Al₃AuNiPdHf₃ (P3, No. 143), neutral Hf_Al, 27-atom supercell, referenced to the pure elements | SevenNet-0 (machine-learned potential) | energy of formation 1.21 eV
In₃Sc₂YN₆ (Cm, No. 8), neutral V_N (next to 3 In, 2 Sc and 1 Y), 24-atom supercell, referenced to the pure elements | r2SCAN meta-GGA | energy of formation 2.95 eV
BiPd₄Pt₄ (I4/mmm, No. 139), neutral Bi_Pd, 27-atom supercell, referenced to the pure elements | PET-OMAD-S (machine-learned potential) | energy of formation 0.72 eV
Cu₃Pt₅ (P1, No. 1), neutral V_Pt (site 1 of 5), in the copper-rich limit, using a cell of 24 atoms | GGA-PBEsol | energy of formation 1.46 eV